Calculated properties

PBEsol run on NaCl-type SrO with 4 Ba substituted for Sr per 16 formula units, disorder modeled by one quasirandom supercell at zero stress (remark: not checked against measurements) finished: energy relative to 0.75 rock-salt SrO + 0.25 rock-salt BaO = 39.0 meV per formula unit